1. ditin trioxide (Sn2O3), two-dimensional crystal: rev-vdW-DF2 electron affinity (EA) 3.58 eV
2. 6R-tantalum(IV) selenide, substitutional cadmium impurity at the tantalum site (Cd(Ta)) (site 1 of 2), substituted fraction x = 1/8: r2SCAN+rVV10 (remark: doubtful: the cells may differ in a second way, such as a distortion that only some of them made, so their differences needn't come from the stated change) DOS near EF (about ±0.4 eV) 0.448 states/eV per atom
3. VHfBr6 (P-31m): optB88-vdW maximum atom-resolved spin moment 2.575 Bohr magnetons
4. GaRuSc (P-62m), neutral scandium antisite on the ruthenium site (Sc(Ru)), 27-atom supercell, elemental reference states: rMS-RPBEl (remark: doubtful: it includes the strain energy of another functional's geometry) formation enthalpy 1.11 eV
5. Al2LaBaGe2 (P-3m1), substitutional nickel impurity at the aluminum site (Ni(Al)), substituted fraction x = 1/8: HSE06 DOS near EF (about ±0.4 eV) 0.355 states/eV per atom
6. GaMo2C MAX phase (P63/mmc), (10-10) surface, 13.1-Å-thick slab: r²SCAN avg. NN distance rNN 2.233 Å, vertical distance between the film's topmost and bottommost nuclei 11.99 Å, shortest interatomic distance 2.042 Å
7. SnRb2As2 (Ibam), substitutional gallium impurity at the tin site (Ga(Sn)), 10% Ga-doped: HSE06 total spin moment ms of the cell 1 Bohr magnetons, maximum atom-resolved spin moment 0.225 Bohr magnetons
8. Pd5V2 (C2/c): TASK DOS near EF (about ±0.4 eV) 0.852 states/eV per atom, degree of spin polarisation around EF 50.82 %, maximum atom-resolved spin moment 2.109 Bohr magnetons
9. copper(I) chromite (CuCrO2) (Cmcm), substitutional lead impurity at the copper site (Pb(Cu)), substituted fraction x = 1/8: HSE06 computed E_LUMO − E_HOMO 0.000 eV
10. Al2Nb2Ti3C3 (R3m), neutral carbon vacancy (V(C)) (site 1 of 3), cell size N_atoms = 40: r2SCAN+D3(BJ) DOS near EF (about ±0.4 eV) 0.381 states/eV per atom
11. AlTaHf2C3 (R3m), neutral aluminum vacancy (V(Al)), cell size N_atoms = 28: MS-PBEl DOS near EF (about ±0.4 eV) 0.327 states/eV per atom
12. CdCl2-type CoCl2 (R-3m), sheet, 2 layers: HSE06 valence band maximum below the vacuum level 8.13 eV
13. Pu4Sb3P (Pm-3m): PET-OMat-S (machine-learned potential) compression modulus 55 GPa
14. ZnCu3Au4 (C2/m), substitutional cadmium impurity at the copper site (Cd(Cu)) (next to 8 Au and 4 Zn), substituted fraction x = 1/12: HSE06 substitution energy 0.11 eV
15. Bi2Sc2Sr2S (I4/mmm), (100) surface, 4.9-Å-thick slab: r²SCAN DOS near EF (about ±0.2 eV) 1.199 states/eV per atom
16. Ga2Rh3La (P6/mmm), neutral carbon interstitial defect (C(i)), cell size N_atoms = 36: PBEsol DOS near EF (about ±0.4 eV) 0.463 states/eV per atom
17. Zn2Hg5Te7 (F222), substitutional indium impurity at the mercury site (In(Hg)) (site 1 of 3), substituted fraction x = 1/10: GAM computed E_LUMO − E_HOMO 0.000 eV
18. ScYRb2S4, (11-20) slab, thickness: approx. 8 Å: LDA valence band maximum below the vacuum level 4.74 eV
19. SnIn2Pd2RhY3 (Cm), neutral yttrium vacancy (V(Y)) (site 2 of 2), cell size N_atoms = 27: LDA DOS near EF (about ±0.4 eV) 0.661 states/eV per atom
20. ZnMg3O4 (P4/nmm), (100) surface, 6.0-Å-thick slab: r²SCAN valence band maximum below the vacuum level 4.67 eV
21. Ga4Al2AsSb5 (P3m1), Bi substituting for Sb (site 3 of 5), 1 in 20: PBEsol substitution energy 0.51 eV
22. ZrV2SnSe8 (P2/m), Ta substituting for V (site 1 of 2), 1 in 4: r2SCAN+D3(BJ) DOS near EF (about ±0.4 eV) 0.435 states/eV per atom, degree of spin polarisation around EF 62.65 %, total spin moment ms of the cell 3.92 Bohr magnetons, maximum atom-resolved spin moment 1.905 Bohr magnetons
23. Al4NiPt2 (R-3m): PBEsol volume per atom 14.7 Å3/atom
24. PtIr2, (010) slab, thickness: approx. 12 Å: HSEsol DOS near EF (about ±0.2 eV) 0.744 states/eV per atom
25. MnPt3O8 (R-3m): LDA (remark: not the ground state) volume per atom 11.2 Å3/atom
26. rock-salt yttrium(III) nitride (Fm-3m), substitutional arsenic impurity at the nitrogen site (As(N)), substituted fraction x = 1/27: HSE06 substitution energy 2.97 eV
27. Ga5ZnY (P4/mmm), neutral gallium vacancy (V(Ga)) (11-fold site), 28-atom supercell, elemental reference states: r2SCAN+D3(BJ) formation enthalpy 0.37 eV
28. Cu3AgPd2 (P4/mmm), (101) surface, 5.7-Å-thick slab: PBEsol DOS near EF (about ±0.2 eV) 0.401 states/eV per atom
29. Co5Rh2 (R-3m), (11-20) surface, 5.1-Å-thick slab: PBEsol surface energy γ 2.67 J/m²
30. AlWTaTi (P4mm), (110) surface, 6.9-Å-thick slab: r²SCAN work function Φ 4.78 eV
31. CuHgF5 (C2/m), Cd substituting for Hg, 1 in 4: vdW-DF2 total spin moment ms of the cell 0.019 Bohr magnetons, maximum atom-resolved spin moment 0.833 Bohr magnetons
32. Al5W (P6322): PBEsol DOS near EF (about ±0.4 eV) 0.177 states/eV per atom